First-principles data

According to PET-OMat-S+D3(BJ) (machine-learned potential), ScInGa₂O₆ (P3m1, no. 156) ((0001) biaxial strain, ε_∥ = +1%, ε_⊥ = 0) has a strain energy per atom of 3.093 meV per atom and an average in-plane normal stress (+ tensile, − compressive) of 4.117 GPa.
According to HSE06@PBE, GeSi₂N₄ (Pm, no. 6) (uniaxial [001] strain of -1%) has a theoretical direct band gap of 4.989 eV.